Calculated properties

PdTi₂Mg₂ [I4/mmm, No. 139] by HSE06 hybrid DFT -> theoretical bandgap 0.00 eV
Sc2PdAl3 [R-3m] by HSE12s -> theoretical bandgap 0.00 eV
AlRuMo [I4mm, No. 107] by DFT-LDA -> theoretical bandgap 0.00 eV
Be₅Cd₂Te₇ [R3m, No. 160] by r2SCAN meta-GGA -> theoretical bandgap 1.73 eV
BiMgCaI [R3̄m, No. 166] by evGW0@r2SCAN -> theoretical bandgap 2.41 eV
BiHgOSe [C2, No. 5], at the lattice parameters of HgBiOS by HSE06 hybrid DFT -> theoretical bandgap 1.63 eV
Sb₂Se₂Te [R3̄m, No. 166], [112̄0] axis strained by -3%, remaining dimensions unchanged by HSE12s+SOC -> theoretical bandgap 0.31 eV
Ca3AsIBr2 [P4/mmm] by r2SCAN+D3(BJ)+SOC -> theoretical bandgap 1.64 eV